Calculated properties

compound & space group & case & method & remark & result \\
\hline
rhombohedral Bi$_{2}$LaO$_{6}$Ru & No. 146 & - & MACE-MPA-0 (machine-learned potential) & - & elastic constant C44 31.55 GPa; Poisson's ratio (Hill average) 0.411; longitudinal speed of sound in a polycrystal 3.727 km/s; transverse speed of sound in a polycrystal 1.446 km/s; elastic Debye temperature 196.3 K \\
rhombohedral HgMnTe$_{2}$ & No. 160 & - & PET-OMat-S (machine-learned potential) & not the ground state & volume 34.2 Å³ per atom \\
cubic PtSe & No. 225 & in the unit cell of PdSe & PET-OMAD-S (machine-learned potential) & - & shear modulus (Hill average) 29.76 GPa; Young's modulus (Hill average) 83.79 GPa; elastic constant C11 292.7 GPa; elastic constant C12 80.56 GPa; elastic constant C44 7.81 GPa; Poisson's ratio (Hill average) 0.408 \\
HfTiS2Se2 & - & sheet & HSE06 hybrid DFT & doubtful: the step to a band edge, which was taken from another method's bands, may not hold here & calculated smallest direct gap 0.638 eV \\
Zr2N & P42/mnm & - & DFT (PBEsol) & - & volume 15.8 Å³ per atom \\
CdZnTe2 & P3m1 & -0.8% biaxial strain in the (0001) plane & DFT (PBE) & - & lattice constant a 4.473 Å; lattice constant c 7.491 Å; density 5.540 g/cm³; mean distance to the nearest neighbour 2.722 Å; shortest distance from Te to its first shell of neighbours 2.679 Å; longest distance from Te to its first shell of neighbours 2.851 Å \\
monoclinic CoGe$_{2}$Ni$_{3}$Si$_{2}$ & No. 6 & +0.5% uniaxial deformation along [001] & WC & - & calculated band gap 0.00 eV \\
cubic ClV & No. 225 & - & DFT (PBEsol) & not the ground state & volume 16.5 Å³ per atom \\
orthorhombic FeGe$_{2}$ & No. 69 & (110)-plane biaxial strain: +2%, cell clamped out of plane & DFT (PBE) & - & net magnetic moment 0.00 μB per atom \\
cubic CoPd & No. 221 & - & DFT (PBE) & doubtful: the cell is unstable against strain in DFT & elastic constant C11 125.6 GPa; elastic constant C12 191.8 GPa; elastic constant C44 105.9 GPa \\
trigonal NiPt & No. 156 & under biaxial strain of -0.8% in the (11$\bar{2}$0) plane & MEAM (force field) & - & volume 13.1 Å³ per atom \\
KLaTi2O6 & Pmm2 & +3.6% shear strain between [001] and [010] & DFT (PBEsol) & - & mean distance to the nearest neighbour 2.082 Å; shortest distance from O to its first shell of neighbours 1.903 Å; longest distance from O to its first shell of neighbours 1.999 Å \\
Pt3PdSi4 & Pm & +1% uniaxial strain along [100] & SevenNet-0 (machine-learned potential) & - & energy relative to the unstrained cell 0.391 meV/atom; uniaxial stress, positive in tension 0.812 GPa \\
S$_{3}$Sb$_{2}$ & - & atomically thin sheet, biaxial strain ε$_{∥}$ = -0.5% & PBEsol+D3 & - & ionization potential 5.89 eV \\
trigonal Al$_{2}$BSb$_{4}$Y & No. 156 & in the unit cell of ScAl$_{2}$BSb$_{4}$ & DFT (PBE) & - & mean distance to the nearest neighbour 2.558 Å; mean distance from the Y site to its 4 nearest neighbours 2.925 Å \\
Ni2PdSn & Fm-3m & on the lattice of Ni2CuSn & PW91 & - & net magnetic moment 0.00 μB per atom \\
rhombohedral Ga$_{2}$InN$_{3}$ & No. 146 & under biaxial strain of -1.2% in the (0001) plane & PBE0@PBE & - & calculated smallest direct gap 2.425 eV \\
Ba2SnZrO6 & P4/mmm & - & DFT (PBE) & - & bulk modulus 140 GPa \\
tetragonal CdMnO$_{3}$ & No. 140 & - & DFT (PBE) & - & net magnetic moment 0.00 μB per atom \\
Ru2PtAg & P3m1 & at 8 GPa & DFT (PBEsol) & - & density of states within about 0.4 eV of the Fermi level 0.657 states/eV per atom \\
wurtzite CSn & - & - & DFT (PBE) & - & volume 16.4 Å³ per atom \\
rhombohedral K$_{4}$P$_{2}$Sn & No. 166 & - & DFT (PBEsol) & - & calculated band gap 0.00 eV \\
CsI & Pm-3m & on the lattice of TlI & DFT (PBE) & doubtful & hole mass (harmonic mean over directions) 0.686 m_e \\
tetragonal HLiO & No. 129 & under biaxial strain of +2% in the (001) plane & rev-vdW-DF2 & - & hole mass (harmonic mean over directions) 1.899 m_e; energy relative to the unstrained cell 1.253 meV/atom; mean in-plane stress, positive in tension 1.473 GPa \\